First-principles data

Crystal	Case	Method	Remark	E_t − E_v (0/-1), a-Hf0.5Zr0.5O2 [eV]
interstitial H near the a-Hf0.5Zr0.5O2/a-SiO2 interface	depth of 0.1 Å in amorphous Hf0.5Zr0.5O2 from interface 1, 1 O neighbor(s) in charge state +1, 1 Hf neighbor(s) in charge state -1	r2SCAN	one site in one model; a metastable level in HSE06; includes a wider rearrangement of the stack; not converged with the cell's size; the same calculation in HSE06 missed its lab check	1.08